First-principles data

* I1 Li1 O3 (P3), silicon on the iodine site, 1/6 substitution: r²SCAN substitution energy -3.83 eV
* GaS (R-3m), In substituting for Ga, 1 in 14: PET-OMat-S (machine-learned potential) (remark: doubtful: it includes the strain energy of another functional's geometry) substitution energy 0.35 eV
* TaNb2N3 (P-6m2), neutral Nb vacancy, 24-atom cell, from the pure elements: MACE-MPA-0 (machine-learned potential) formation energy 2.51 eV
* ordered Zr0.25Ti0.75N (C2/m), (010)-oriented surface, t_film = 6.1 Å: GGA-PBE work function 3.09 eV
* S2 W1, neutral sulfur vacancy in a sheet, 36-atom host supercell: GGA-PBEsol electron affinity 4.37 eV
* Ag3 Na1 S1 Sb4 Se7 (R3m): GGA-PBEsol density 6.409 g/cm³, mean distance to the nearest neighbour 2.799 Å, lattice constant a 8.096 Å, lattice constant c 19.42 Å, mean distance from Ag to its 6 nearest neighbours 2.812 Å, mean distance from Na to its 6 nearest neighbours 2.863 Å
* NbWSi4 (Cmmm): r²SCAN lattice constant a 4.585 Å, lattice constant b 7.980 Å, lattice constant c 4.584 Å
* Li1 Ni1 O2 (I4_1/amd): MACE-MPA-0 (machine-learned potential) volume 8.8 Å³/atom